Q: What does ωB97M-V//ωB97X-D3(BJ) give for the gas-phase dissociative electron attachment e⁻ + Si(vinyl)Cl3 → Si(vinyl)Cl2 + Cl⁻ (remark: not checked against measurements)?
A: The thermochemical threshold energy at 0 K is 1.24 eV.